Simulation summary

Hf6O (R-3, no. 148) by DFT-r2SCAN -> percent expansion of the a axis for 1% volume expansion 0.34, percentage change in lattice constant c for a volume change of 1% 0.32
ordered Sn0.5Ge0.5Te (Pm, no. 6) by r²SCAN+rVV10 -> percent expansion of the a axis for 1% volume expansion 0.48, percentage b-axis strain at 1% volumetric strain 0.19, percentage change in lattice constant c for a volume change of 1% 0.35
Sr3Ga3Ge2TaO14 (P321, no. 150) by DFT-r2SCAN -> percent expansion of the a axis for 1% volume expansion 0.39, percentage change in lattice constant c for a volume change of 1% 0.22
CsMnO4 (caesium permanganate) (Pnma, no. 62) by DFT-r2SCAN -> percent expansion of the a axis for 1% volume expansion 0.20, percentage b-axis strain at 1% volumetric strain 0.46, percentage change in lattice constant c for a volume change of 1% 0.34
Ca5Ag3 (I4/mcm, no. 140) by DFT-r2SCAN -> percent expansion of the a axis for 1% volume expansion 0.29, percentage change in lattice constant c for a volume change of 1% 0.43
Bi2OS2 (P4/nmm, no. 129) by r²SCAN+rVV10 -> percent expansion of the a axis for 1% volume expansion 0.20, percentage change in lattice constant c for a volume change of 1% 0.61
Si2SeS3 (Cm) by r²SCAN+rVV10 -> percent expansion of the a axis for 1% volume expansion 0.43, percentage b-axis strain at 1% volumetric strain 0.08, percentage change in lattice constant c for a volume change of 1% 0.51
SrGe4O9 (P321, no. 150) by DFT-r2SCAN -> percent expansion of the a axis for 1% volume expansion 0.39, percentage change in lattice constant c for a volume change of 1% 0.23